Calculations on CuPtHfSi2 (space group No. 119) with r²SCAN (remark: without LO-TO splitting) yield a top zone-centre optical mode of 555 cm^-1.
Calculations on Lu4O (space group No. 221) with r²SCAN yield a bulk modulus B0 of 72 GPa.
Calculations on Ca3SrBa2As6 (space group No. 155) with LDA yield a vt (polycrystal) of 2.419 km/s and a θD from the mean sound velocity of 262.2 K.
With LDA, we obtain for ordered In0.25Al0.75S (space group No. 186) an electron band mass of 0.54 m_0.